Computed values

gaseous Rh(C13H19)(cod) (C13H19 has SMILES C=C(C)[CH-]C1=CCC2CC1C2(C)C), from the crystal with space group P21, 4 formula units per primitive cell, hypothetical packing copied from the Ir analogue by rev-vdW-DF2 → dipole moment 0.86 D, average length of the Rh–C bonds 2.219 Å
gaseous Hf(NH2)(NMe2)3, name: amidotris(dimethylamido)hafnium by ωB97M-V without VV10//ωB97X-D3(BJ) → dipole moment 0.44 D
two-atom system of uncharged Y and Ba in free space, lowest electronic state found, positive if the Ba end is positive by scalar-relativistic r2SCAN → permanent dipole moment (PDM) at R = 1.4 Å 0.46 D, permanent dipole moment (PDM) at R = 1.5 Å 0.51 D, permanent dipole moment (PDM) at R = 1.6 Å 0.63 D, permanent dipole moment (PDM) at R = 1.8 Å 0.61 D, permanent dipole moment (PDM) at R = 2 Å 1.06 D, permanent dipole moment (PDM) at R = 2.2 Å 2.09 D
an isolated pair of neutral Co and Ir atoms, lowest electronic state found, positive if the Ir end is positive by scalar-relativistic r2SCAN → permanent dipole moment (PDM) at R = 0.35 Å -2.85 D, permanent dipole moment (PDM) at R = 0.4 Å 0.23 D, permanent dipole moment (PDM) at R = 0.45 Å 1.41 D, permanent dipole moment (PDM) at R = 0.5 Å 3.19 D, permanent dipole moment (PDM) at R = 0.6 Å 0.60 D, permanent dipole moment (PDM) at R = 0.7 Å 0.05 D
gaseous AsFCl2, name: dichlorofluoroarsine by ωB97M-V without VV10//ωB97X-D3(BJ) → dipole moment 1.98 D
gaseous ZrCl(OH)3, name: chlorotrihydroxozirconium by ωB97M-V without VV10//ωB97X-D3(BJ) → dipole moment 3.68 D
gaseous ZnCl(NC4H8), name: chloro(pyrrolidino)zinc by ωB97M-V without VV10//ωB97X-D3(BJ) → dipole moment 2.33 D
gaseous Hf(NEtMe)(OMe)3 by PBE0-D3(BJ) → dipole moment 0.39 D, HOMO energy level -5.86 eV, calculated E_gap (HOMO-LUMO) 5.61 eV, zero-point energy (ZPE) 612.9 kJ mol⁻¹, standard absolute molar entropy, 298 K 604 J/(mol K), harmonic frequency of the mode with the highest IR intensity 1224 cm^-1
gaseous ZnMe(O2CH) by PBE0-D3(BJ) → dipole moment 0.24 D, HOMO energy level -8.15 eV, calculated E_gap (HOMO-LUMO) 7.64 eV, zero-point energy (ZPE) 154.9 kJ mol⁻¹, standard absolute molar entropy, 298 K 345 J/(mol K), harmonic frequency of the mode with the highest IR intensity 1626 cm^-1
gaseous Rh(CO)(NH3), name: ammine(carbonyl)rhodium by ωB97M-V without VV10//ωB97X-D3(BJ) → dipole moment 6.20 D
two-atom system of uncharged Sr and Sn in free space, lowest electronic state found, positive if the Sn end is positive by scalar-relativistic r2SCAN → permanent dipole moment (PDM) at R = 1.3 Å -7.72 D, permanent dipole moment (PDM) at R = 1.4 Å -7.75 D, permanent dipole moment (PDM) at R = 1.5 Å -7.76 D, permanent dipole moment (PDM) at R = 1.6 Å -7.79 D, permanent dipole moment (PDM) at R = 1.8 Å -7.97 D, permanent dipole moment (PDM) at R = 2 Å -8.34 D
gaseous Ru(C2H5)(tmm)I(CO)2, tmm: trimethylenemethane by ωB97X-D3(BJ) (remark: a species has a lower, rearranged form) → dipole moment 5.19 D
gaseous SiH(CH3)2 by ωB97X-D3(BJ) → dipole moment 0.94 D
gaseous Pd(PF3), name: (trifluorophosphine)palladium by ωB97M-V without VV10//ωB97X-D3(BJ) → dipole moment 3.24 D
an isolated pair of neutral As and Sb atoms, lowest electronic state found, positive if the Sb end is positive by scalar-relativistic r2SCAN → permanent dipole moment (PDM) at R = 1.3 Å 0.51 D, permanent dipole moment (PDM) at R = 1.4 Å 0.55 D, permanent dipole moment (PDM) at R = 1.5 Å 0.60 D, permanent dipole moment (PDM) at R = 1.6 Å 0.66 D, permanent dipole moment (PDM) at R = 1.8 Å 0.77 D, permanent dipole moment (PDM) at R = 2 Å 0.85 D
gaseous Cu(C5H2F7N2)2 (C5H2F7N2 has SMILES N=C(C(F)=C([NH-])C(F)(F)F)C(F)(F)F), from the crystal with space group P21/c, 4 formula units per primitive cell by rev-vdW-DF2 → dipole moment 0.00 D, average length of the Cu–N bonds 1.942 Å
two-atom system of uncharged Mg and Sn in free space, lowest electronic state found, positive if the Sn end is positive by scalar-relativistic r2SCAN → permanent dipole moment (PDM) at R = 1.8 Å -1.67 D, permanent dipole moment (PDM) at R = 2 Å -2.16 D, permanent dipole moment (PDM) at R = 2.2 Å -2.54 D, permanent dipole moment (PDM) at R = 2.4 Å -2.81 D
gaseous AsH2(SiMe3) by PBE0-D3(BJ) → dipole moment 1.49 D, HOMO energy level -6.94 eV, calculated E_gap (HOMO-LUMO) 6.55 eV, zero-point energy (ZPE) 332.6 kJ mol⁻¹, standard absolute molar entropy, 298 K 404 J/(mol K), harmonic frequency of the mode with the highest IR intensity 862 cm^-1
gaseous SbCl3(NCMe), NCMe: acetonitrile by PBE0-D3(BJ) → dipole moment 3.76 D, HOMO energy level -8.25 eV, calculated E_gap (HOMO-LUMO) 6.43 eV, zero-point energy (ZPE) 130.0 kJ mol⁻¹, standard absolute molar entropy, 298 K 463 J/(mol K), harmonic frequency of the mode with the highest IR intensity 346 cm^-1
gaseous CoF3, name: cobalt trifluoride by ωB97M-V without VV10//ωB97X-D3(BJ) → dipole moment 0.01 D
gaseous Zn2(C11H17)2 (C11H17 has SMILES CCc1c(C)c(C)[c-](C)c1C), from the crystal with space group P-1, 2 formula units per primitive cell by rev-vdW-DF2 → dipole moment 0.27 D, average length of the Zn–C bonds 2.279 Å, mean Zn-Zn bond length 2.270 Å
two-atom system of uncharged N and Sn in free space, lowest electronic state found, positive if the Sn end is positive by scalar-relativistic r2SCAN → permanent dipole moment (PDM) at R = 1 Å -1.35 D, permanent dipole moment (PDM) at R = 1.1 Å 0.17 D, permanent dipole moment (PDM) at R = 1.2 Å 1.11 D, permanent dipole moment (PDM) at R = 1.3 Å 1.72 D, permanent dipole moment (PDM) at R = 1.4 Å 2.16 D, permanent dipole moment (PDM) at R = 1.5 Å 2.54 D
gaseous AcOH, name: acetic acid by ωB97M-V without VV10//ωB97X-D3(BJ) → dipole moment 1.77 D, α_iso (static, electronic) 5.06 Å³
gaseous [Mg(Me-amd)2]2, Me-amd: N,N'-dimethylacetamidinato by PBE0-D3(BJ) → dipole moment 0.01 D, HOMO energy level -5.11 eV, calculated E_gap (HOMO-LUMO) 4.79 eV, zero-point energy (ZPE) 1382.1 kJ mol⁻¹, standard absolute molar entropy, 298 K 909 J/(mol K), harmonic frequency of the mode with the highest IR intensity 1646 cm^-1
two-atom system of uncharged H and Ga in free space, lowest electronic state found, positive if the Ga end is positive by scalar-relativistic r2SCAN → permanent dipole moment (PDM) at R = 0.05 Å -0.11 D, permanent dipole moment (PDM) at R = 0.07 Å -0.13 D, permanent dipole moment (PDM) at R = 0.1 Å -0.11 D, permanent dipole moment (PDM) at R = 0.125 Å -0.10 D, permanent dipole moment (PDM) at R = 0.15 Å -0.09 D, permanent dipole moment (PDM) at R = 0.2 Å -0.10 D
gaseous WO2Me, name: methyldioxotungsten by ωB97M-V without VV10//ωB97X-D3(BJ) → dipole moment 4.02 D
gaseous MgCl(NHMe) by PBE0-D3(BJ) → dipole moment 2.14 D, HOMO energy level -6.09 eV, calculated E_gap (HOMO-LUMO) 4.77 eV, zero-point energy (ZPE) 142.8 kJ mol⁻¹, standard absolute molar entropy, 298 K 330 J/(mol K), harmonic frequency of the mode with the highest IR intensity 2980 cm^-1
gaseous GaCl2(Me-amd), name: dichloro(N,N'-dimethylacetamidinato)gallium by ωB97M-V without VV10//ωB97X-D3(BJ) → dipole moment 6.57 D
gaseous CCl2I, name: dichloroiodomethyl radical by ωB97M-V without VV10//ωB97X-D3(BJ) → dipole moment 0.48 D
gaseous MoO2HF by PBE0-D3(BJ) → dipole moment 1.43 D, HOMO energy level -9.93 eV, calculated E_gap (HOMO-LUMO) 6.41 eV, zero-point energy (ZPE) 41.2 kJ mol⁻¹, standard absolute molar entropy, 298 K 302 J/(mol K), harmonic frequency of the mode with the highest IR intensity 1043 cm^-1
two-atom system of uncharged Be and Tl in free space, lowest electronic state found, positive if the Tl end is positive by scalar-relativistic r2SCAN → permanent dipole moment (PDM) at R = 0.45 Å -0.55 D, permanent dipole moment (PDM) at R = 0.5 Å -0.57 D, permanent dipole moment (PDM) at R = 0.6 Å -1.15 D, permanent dipole moment (PDM) at R = 0.7 Å -1.34 D, permanent dipole moment (PDM) at R = 0.8 Å -0.52 D, permanent dipole moment (PDM) at R = 0.9 Å 0.02 D
gaseous LaCp2(SH) by PBE0-D3(BJ) → dipole moment 3.89 D, HOMO energy level -6.49 eV, calculated E_gap (HOMO-LUMO) 4.90 eV, zero-point energy (ZPE) 460.0 kJ mol⁻¹, standard absolute molar entropy, 298 K 489 J/(mol K), harmonic frequency of the mode with the highest IR intensity 790 cm^-1